compound	symmetry	system	method	remark	overall reaction energy per atom removed [eV]
amorphous HfO2 with 6.7 F/nm²	-	reaction Hf* + 4 F* + H(Me2amd)(g) → Hf vacancy + HfF3(Me2amd)(g) + HF(g) (Me2amd = N,N'-dimethylacetamidinate) at a top Hf atom (originally bonded to 5 F and 1 O), 1.19 nm² surface cell	RPBE//r2SCAN+rVV10	r2SCAN+rVV10 missed its lab check on which materials etch; one patch of a glass that a learned potential made; the surface is metastable, as it has a lower form	1.97
bulk Y2O3	Ia-3	etch reaction 1/2 Y2O3(s) + 3 HCl(g) + pyridine(g) → YCl3(py)(g) + 1.5 H2O(g) (py = pyridine)	r2SCAN+rVV10	-	-0.45
YF3(s)	Pnma	etch reaction YF3(s) + H(Me2amd)(g) → YF2(Me2amd)(g) + HF(g) (Me2amd = N,N'-dimethylacetamidinate)	HSE06-D3(BJ)//r2SCAN+rVV10	only r2SCAN+rVV10 has a lab check's verdict	4.42
HfF4(100) with a single HfF4 unit added	-	reaction Hf* + 4 F* + SiH4(g) → HfHF3(g) + SiH3F(g) at the added Hf atom (originally bonded to 6 F), 1.52 nm² surface cell	ωB97M-V//r2SCAN+rVV10	r2SCAN+rVV10 missed its lab check on which materials etch	3.06